compound & space group & system & functional & remark & result & lab value \\
\hline
Ca2GaAl2 & C2/m & zinc substituting for gallium, 1/6 substitution & r²SCAN & - & a-axis length 10.96 Å; cell length b 4.466 Å; c-axis lattice parameter 11.11 Å; average nearest-neighbor distance at the 4-coordinate dopant site 2.665 Å; volumetric strain based on volume per atom -0.066 % & - \\
chalcopyrite AgInTe2 & - & tungsten substituting for indium, 1/8 substitution & r²SCAN & - & a-axis length 6.502 Å; c-axis lattice parameter 12.78 Å; average nearest-neighbor distance at the 4-coordinate dopant site 2.622 Å; volumetric strain based on volume per atom -0.989 % & - \\
Cs2InCrI6 & Fm-3m & neutral In vacancy, 40-atom cell & DFT-LDA & not the ground state; doubtful: the moment doesn't fit the electron count, so bands are partly filled on this k-mesh & net spin magnetization integrated over the cell 12.25 μ_B; largest atomic spin magnetic moment 3.411 μ_B & - \\
Zn4S3Te & Cm & - & HSE & - & calculated band-gap energy 1.26 eV & - \\
NaBa2RuO6 & Fm-3m & (110) slab, d_slab = 5.8 Å & HISS & - & electron affinity 4.46 eV & - \\
ScHfN2 & P4/mmm & zirconium substituting for hafnium, 1/8 substitution & GGA-PBEsol & - & density of electronic states g(E) within roughly 0.4 eV on either side of the Fermi level 0.219 states/eV per atom & - \\
Y5Si3 & P6_3/mcm & palladium substituting for yttrium (15-fold site), 1/20 substitution & HISS & - & density of electronic states g(E) within roughly 0.4 eV on either side of the Fermi level 0.442 states/eV per atom & - \\
Sn4PtSe10 & P-3m1 & - & rev-vdW-DF2 & - & calculated energy of the lowest unoccupied state relative to the highest occupied state 0.000 eV & - \\
Pt5CdP & P4/mmm & neutral Cd-on-P antisite, 28-atom cell & HSE & - & density of electronic states g(E) within roughly 0.4 eV on either side of the Fermi level 0.457 states/eV per atom & - \\
La2CoSi & R3m & - & r²SCAN & - & atomic volume 28.1 Å³ per atom & - \\
beta-quartz GeO2 & - & - & GGA-PBEsol & - & calculated density 3.526 g/cm3; a-axis length 5.381 Å & GeO2 (phase not stated): density 4.28 g/cm³ \\
Ir3Pt & P4/mmm & (110) slab, d_slab = 3.8 Å & GGA-PBEsol & - & calculated band-gap energy 0.00 eV & - \\
Pt2NiCuAl6 & P3m1 & (11-20) slab, d_slab = 4.1 Å & DFT-LDA & doubtful & density of electronic states g(E) within roughly 0.2 eV on either side of the Fermi level 0.457 states/eV per atom & - \\
Bi3InSe6 & Cmc2_1 & - & GGA-PBEsol & - & atomic volume 28.2 Å³ per atom & - \\
BeIn2GeN4 & I-42m & - & HSE & - & electron effective mass m* 0.18 m₀ & - \\
WSnS2Te2 & Cm & nanosheet, 3L & r²SCAN & - & density of electronic states g(E) within roughly 0.2 eV on either side of the Fermi level 0.357 states/eV per atom & - \\
cubic Laves phase ScIr2 & - & hafnium substituting for scandium, 1/8 substitution & DFT-LDA & doubtful: the average over energy may be far from the value at the Fermi level itself, and can even change the other way & density of electronic states g(E) within roughly 0.4 eV on either side of the Fermi level 0.801 states/eV per atom & - \\
Sr2CaPt6PdB2 & C2/m & Al substituting for Pt, 1 in 18 & r²SCAN & - & density of electronic states g(E) within roughly 0.4 eV on either side of the Fermi level 0.294 states/eV per atom & - \\
Fe3Pt2Ni5 & P2/m & - & MACE-MPA-0 (machine-learned potential) & - & ΔHf -0.07 eV/atom & - \\
delafossite AgAlO2 & R-3m & copper substituting for aluminum, 1/7 substitution & PBEsol+SOC & - & net spin magnetization integrated over the cell 1.996 μ_B; largest atomic spin magnetic moment 0.832 μ_B; maximum absolute site-resolved orbital moment m_orb 0.071 μ_B & - \\
Pt2Ag & - & (11-20)-oriented film, thickness ≈ 12 Å, indexed as {110} in the underlying cubic cell, Li substituted for the outermost Ag & HSE & - & work function φ 4.46 eV & - \\
CsTl2NbTe3Se & Cm & - & r²SCAN & - & ΔHf -0.72 eV/atom & - \\
CuPt-ordered In2PAs & R3m & (11-20) slab, d_slab = 4.2 Å & r²SCAN & - & ionization energy 5.47 eV & - \\
Ti10PtSb5 & I422 & neutral antisite titanium on the antimony sublattice (next to 10 Ti), supercell size: 32 atoms & r²SCAN & - & density of electronic states g(E) within roughly 0.4 eV on either side of the Fermi level 0.893 states/eV per atom & - \\